Task: estimate the r2SCAN ΔSCF on r2SCAN+rVV10 geometries result for an Al atom (bonded to 3 C, and to O of the surface) of intact adsorbed AlEt3 on clean anatase TiO₂(101) surface (surface coverage 0.86 nm⁻²) (remark: not checked against measurements; at best metastable, as a reacted form is lower).
Answer: Al 2p3/2 core-level shift (CLS) referenced to Al with 3 bonded C neighbors in the isolated AlEt3 molecule -1.35 eV, initial-state part of the Al 2p3/2 shift (relative to Al bonded to 3 C in gaseous AlEt3) 0.11 eV and final-state (screening) part of the Al 2p3/2 shift (relative to Al bonded to 3 C in gaseous AlEt3) -1.46 eV

Task: estimate the DD-PBE0 on HSE06 geometries result for the Mg_Ga–S_O pair in beta-Ga₂O₃ (space group C2/m) (charge 0, spin 1/2, on the O site with 3 Ga at a mean 1.91 Å and the Ga site with 6 O at a mean 2.00 Å, about C1 symmetry, nucleus: Ga with 4 O at 1.82 to 1.88 Å, 2.89 Å from the atom with the most spin) (remark: this charge is never the stable one).
Answer: nuclear quadrupole coupling constant (NQCC) of gallium-69 17.2 MHz and Voronoi spin population of the atom -0.004 electrons

Task: estimate the r2SCAN result for diffusion of the Ti self-interstitial along the coincidence interface of C54 TiSi2(001) with Si-terminated 3C-SiC(111) (coincidence cell of 3:7 surface cells, in-plane misorientation 10.7°, SiC slab strained by 1.6% and 1%, a axis shortest and c axis longest) (remark: this method missed its lab check; an idealized interface).
Answer: migration barrier along [110] 2.44 eV and migration barrier in the plane, perpendicular to [110] 2.44 eV

Task: estimate the ωB97M-V/SMD//B3LYP-D4 result for the aqueous cleavage of the Ge-O bond of GeF3-OSi(OH)3 (a cluster model of a silicate of Ge) by HF (3 further explicit waters, etchant at 1 mol/L, associative path) (remark: this method missed its lab check; no saddle was found, so a constrained structure stands in for it).
Answer: free energy of the Ge–O bond-forming transition state TS1 relative to the isolated reactants at 25 °C 20.4 kJ/mol

Q: What does rev-vdW-DF2 give for subsurface fluorine occupying an interstitial position in Al-terminated RuAl(100) (least strongly bound atom of the F adlayer (9.8 nm⁻², 7 per cell), lowest-energy site at a depth of 2.15 to 4.3 Å, other adatoms remaining on the surface)?
A: The maximum host-atom displacement induced by all F atoms in the cell is 0.91 Å and the F-induced host strain energy (supercell total for all F atoms) is 4.20 eV.

Q: What does r2SCAN with a full core hole give for an O atom (of a hydroxyl; neighbours Ga at 1.92 Å (which has 5 O), Zn at 2.00 Å (4 O), In at 2.35 Å (6 O); H at 1.008 Å; 1.01 Å from the defect) at interstitial H (charge +1; as a hydroxyl; nearest metals Zn at 2.4 Å, Ga at 2.4 Å, Zn at 2.6 Å, In at 2.7 Å and Ga at 2.8 Å) in a-InGaZnO (In:Ga:Zn = 1:1:4) (broadened by 1 eV, energy scale aligned to the experimental peak of ZnO) (remark: not checked against measurements; a learned potential made the glass; includes a lasting rearrangement of the glass)?
A: The O K-edge absorption intensity at the top of peak 1 of 3 (as a cross section) is 0.98 Mb, the O K-edge absorption cross section at the 2nd of 3 peaks is 1.53 Mb and the maximum cross-section of the 3rd of 3 peaks in the O K-edge absorption spectrum is 0.41 Mb.

Q: What does PBEsol ΔSCF on HSE06 geometries give for a Zr atom (bonded to 6 O at 2.03 to 2.29 Å and 1 H at 2.15 Å; bonded to the added H; 1.1 Å into the orthorhombic Hf0.5Zr0.5O2 from the interface) at interstitial H (charge -1; 0.4 Å into the amorphous SiO2 from the interface) in a stack of orthorhombic Hf₀.₅Zr₀.₅O₂(100) film on an amorphous SiO₂ substrate (remark: atoms' shifts narrowly missed their lab check; one small model of the interface; the alloy is an ordered stand-in)?
A: The Zr 3d CLS vs. the same atom with the defect absent is -0.39 eV and the initial-state contribution to the Zr 3d core-level shift relative to the same atom without the defect is -0.34 eV.

Task: estimate the r2SCAN result for interstitial F at the (103)[010] symmetric tilt grain boundary in C11b MoSi₂ (Γ = 1/0.99 atoms/nm²) (remark: not checked against measurements).
Answer: surface segregation energy from an interstitial site in bulk MoSi₂, solute at its most stable site on either fracture surface (negative if bound) -6.15 eV

Q: What does PBEsol ΔSCF on r2SCAN+rVV10 geometries give for a C atom (bonded to H and 2 C, and to Mo of the surface; C-C 1.43 to 1.47 Å, C-surface Mo 2.49 Å; one of 3 alike) of intact adsorbed SiPh(OMe)3 on adsorbate-free Mo (110) facet (surface coverage 0.65 nm⁻²) (remark: not checked against measurements)?
A: The core-level C 1s binding-energy shift (relative to C bonded to H and 2 C in gaseous SiPh(OMe)3, a mean over 3 such atoms, after adding the adsorbate-free surface's work function) is -0.69 eV.

Q: What does harmonic transition-state theory on r2SCAN+rVV10//rev-vdW-DF2 give for the reaction Ru(Me-amd)2(CO)2* → Ru(Me-amd)2(CO)* + CO* on Ru(10-15) precovered with 1.8 Me-amd per nm² (1.69 nm² cell, Me-amd: N,N'-dimethylacetamidinate) (remark: the same calculation in rev-vdW-DF2 missed its lab check on clean surfaces' barriers; any barrier to entering the layer is left out; may be too fast, as any rise to the separated fragments isn't counted)?
A: The log10 γ (reaction probability per gas-phase collision with the surface, no blocking by the layer, 300 °C) is 0.0.

Task: estimate the HSE06 (partly with r2SCAN force constants) + T-matrix and Boltzmann transport result for the point defect Te_C in diamond (C) (charge state +1, 1 unpaired electron, free-carrier scattering neglected) (remark: the same calculation in r2SCAN missed its lab check on dopants that give free carriers; leaves out scattering by the defect's spin or reorientation; from a small supercell, whose images affect the defect strongly).
Answer: kL (300 K, defect conc. 1e17 cm⁻³) 2550 W m-1 K-1, lattice thermal conductivity at room temperature for a defect concentration of 1 × 10¹⁸ cm⁻³ 2230 W m-1 K-1, phonon thermal conductivity at room temperature and a defect density of 1 × 10¹⁹ cm⁻³ 1260 W m-1 K-1 and lattice thermal conductivity (LTC) with 1 × 10^20 defects/cm^3 at room temperature 337 W m-1 K-1

Q: What does LAK on r2SCAN geometries give for an O atom (bonded to 3 Ga; 3.16 Å from the defect) at an O vacancy holding one H (charge +1; as H on metal; the missing O was bonded to 4 Ga; nearest metals Ga at 1.9 Å, Ga at 2.2 Å, Ga at 2.3 Å, Ga at 2.5 Å and Ga at 3.3 Å) in a-In-Ga-O (cation ratio In:Ga = 1:5) (remark: such values missed their lab check; a learned potential made the glass)?
A: The C_Q(¹⁷O) is 4.05 MHz.